Simulation summary

solid hydrogen peroxide (HO) (space group P41212) (+0.8% biaxial strain in the (110) plane) was studied in HSE06+D3, where its computed smallest valence-to-conduction band gap at the same k-point equals 7.306 eV, its energy relative to the unstrained structure equals -0.168 meV per atom and its mean in-plane normal stress in the tension-positive convention equals 0.330 GPa.

Within r2SCAN, Mo2TiSi3 (space group Amm2) (remark: without LO-TO splitting) is found to have a top zone-centre optical mode of 399 cm^-1.

GaBNP (space group Pmc2_1) (-1.2% uniaxial strain along [100]) was studied in PBEsol, where its computed band gap equals 0.21 eV.

Ga4PAsSb2 (space group P3m1) was studied in r2SCAN (remark: without LO-TO splitting), where its top zone-centre optical mode equals 351 cm^-1.

omega-phase titanium (-2.4% uniaxial strain along [1-100]) was studied in rSCAN, where its mean Fermi speed equals 2.332 10⁵ m/s.

Within PET-OMAD-S (machine-learned potential), Sr3Ca3SnS8 (space group R-3m) (+3% uniaxial strain along [11-20]) is found to have a volume per atom of 25.9 A^3/atom.

Within PBEsol, RbNaMg2P2 (space group P4mm) is found to have a directional harmonic mean hole mass ⟨1/m_h*⟩⁻¹ of 0.701 m_0, a polycrystalline shear modulus in the Voigt-Reuss-Hill approximation of 15.95 GPa, a Hill Young's modulus E_H of 39.60 GPa, a c11 of 77.55 GPa and a c12 of 6.99 GPa.

Within PBEsol, Co3NiV2Si6 (space group Fmm2) is found to have a near-Fermi-level density of states (DOS, window half-width ≈ 0.4 eV) of 0.358 states/eV per atom, a polycrystalline shear modulus in the Voigt-Reuss-Hill approximation of 86.69 GPa, a Hill Young's modulus E_H of 226.5 GPa, a highest zone-center phonon frequency of the computed cell of 427.6 cm^-1, a Co2VSi3–Ni2VSi3 mixing energy (P-4m2 endmembers as reference) of -27.94 meV per atom and a Hill-averaged Poisson ratio of 0.306.

Within HSE06, Cu3Au-type Pt3Cd (+0.8% biaxial strain in the (001) plane) is found to have a volume per atom of 16.0 A^3/atom.

VPd (space group Pmma) (+1.5% uniaxial strain along [100]) was studied in r2SCAN, where its lowest zone-center optical phonon frequency (negative if imaginary) equals 37.24 cm^-1.

CsZn4BiAs2 (space group P4/mmm) was studied in optB88-vdW, where its volume per atom equals 25.8 A^3/atom.

Within r2SCAN, Cu2Al (space group P4/nmm) is found to have a ρλ along the c-axis of 8.540 10⁻¹⁶ Ω m².

Within PBEsol, ZrNbSn (space group I4/mmm) (+3% biaxial strain in the (110) plane) is found to have a lowest zone-center optical phonon frequency (negative if imaginary) of 80.66 cm^-1.

Ag2SiS3 (space group Cc) (-1% uniaxial strain along [010]) was studied in r2SCAN, where its lowest zone-center optical phonon frequency (negative if imaginary) equals 23.85 cm^-1, its mean clamped-ion dielectric constant equals 6.247 and its static refractive index n(0) averaged over directions equals 2.499.

Ta2Ru (space group P-3m1) was studied in MS-B86bl (remark: doubtful: it includes the strain energy of another functional's geometry), where its formation energy from the elements equals -0.32 eV per atom.

Within MEAM (force field), Mn3FeNi2 (space group P4/mmm) is found to have a volume per atom of 11.8 A^3/atom.

LuHTeSe (space group Pm) was studied in PET-MAD-S 1.6+D3(BJ) (machine-learned potential), where its polycrystalline shear modulus in the Voigt-Reuss-Hill approximation equals 19.87 GPa, its Hill Young's modulus E_H equals 47.35 GPa and its Hill-averaged Poisson ratio equals 0.192.

Within HISS+SOC, TaWSe3S (space group Pm) (+1.5% biaxial strain in the (001) plane) is found to have a near-Fermi-level density of states (DOS, window half-width ≈ 0.2 eV) of 0.320 states/eV per atom.

Within WC, MnRuPdAl (space group F-43m) (on the lattice of MnRuNiAl) is found to have a magnetic moment per atom of 0.99 μB/atom.

Within r²SCAN+rVV10, HgGe2ZnTe4 (space group C2/m) is found to have a near-Fermi-level density of states (DOS, window half-width ≈ 0.2 eV) of 0.368 states/eV per atom.

CdHgZn2S4 (space group Cm) (+0.75% uniaxial strain along [010]) was studied in MACE-MPA-0+D3(BJ) (machine-learned potential), where its energy relative to the unstrained structure equals 0.230 meV per atom and its axial stress under uniaxial loading (tensile positive) equals 0.435 GPa.

Within HISS, Mo2WRu3Ni6 (space group C2/m) is found to have a volume per atom of 12.1 A^3/atom.

Within r2SCAN, Sr4MgSe5 (space group R-3m) is found to have a lowest zone-center optical phonon frequency (negative if imaginary) of 47.62 cm^-1, a mean phonon thermal conductivity κ_ph at a temperature of 300 K of 2.412 W m⁻¹ K⁻¹, a lattice thermal conductivity perpendicular to the c axis at 300 K of 2.155 W m⁻¹ K⁻¹, a κ_L along the c axis at 300 K of 2.925 W m⁻¹ K⁻¹ and a mean κ_lat of the monoisotopic crystal at T = 300 K of 2.444 W m⁻¹ K⁻¹.

Within HSE06, In2AlGaAs2Sb2 (space group Pm) is found to have a computed band gap of 0.53 eV.

Within PET-OMat-S (machine-learned potential), CdCrF6 (space group R-3) is found to have a lowest zone-center optical phonon frequency (negative if imaginary) of 100.4 cm^-1.

Pb2MgSnTe4 (space group R3m) (on the lattice of Pb2CdSnTe4) was studied in HSE06, where its computed smallest valence-to-conduction band gap at the same k-point equals 0.880 eV.

Within r2SCAN, Ta3Zr5 (space group P4/mmm) is found to have a formation energy from the elements of 0.19 eV per atom.

Within PET-MAD-S 1.6 (machine-learned potential), Pt2In2B (space group Immm) is found to have a lowest zone-center optical phonon frequency (negative if imaginary) of 62.54 cm^-1.

Within PBEsol, HfCuIn (space group P6_3mc) (remark: without LO-TO splitting) is found to have a top zone-centre optical mode of 219 cm^-1.

MgIr3 (space group Imm2) (-2.25% biaxial strain in the (001) plane, other dimensions held) was studied in PBEsol, where its lowest zone-center optical phonon frequency (negative if imaginary) equals 126.5 cm^-1.

Al2PSb (space group R3m) (+2.4% biaxial strain in the (0001) plane) was studied in LC-ωPBE, where its computed smallest valence-to-conduction band gap at the same k-point equals 5.418 eV.

AuBiOSe (space group P4/nmm) was studied in LDA, where its computed band gap equals 0.00 eV.